Computed values

Q: What does PBE give for a sheet of germanium selenide?
A: The CBM depth below vacuum is 3.39 eV.

Task: estimate the WC result for the (11-20) surface of ZnInAlO4 [R3m] (4.9 Å film).
Answer: CBM depth below vacuum 4.42 eV